Compound & Case & Functional & Remark & Result \\
\hline
N-transfer step from adsorbed NC(O)O to the Cu(111) surface, NC(O)O* → CO$_2$* + N* & - & r2SCAN+rVV10//rev-vdW-DF2 & the same calculation in rev-vdW-DF2 missed its lab check & transition-state energy relative to the adsorbed reactant 0.56 eV \\
reaction Cu(hfac)2* → Cu(CF3C(O)CC(CF3)O)(hfac)* + H* on Al-terminated θ-CuAl2(001) precovered with 1.1 hfac per nm² & 1.83 nm² cell, hfac: hexafluoroacetylacetonate & RPBE//rev-vdW-DF2 & the surface itself rearranges; the layer rearranges into a higher form than its reference, and a lower one may exist & transition-state energy relative to the adsorbed reactant 2.43 eV; transition-state energy referenced to the vapour-phase reactant 0.75 eV; E$_{TS}$(covered) − E$_{TS}$(clean), both relative to the gas phase 1.69 eV \\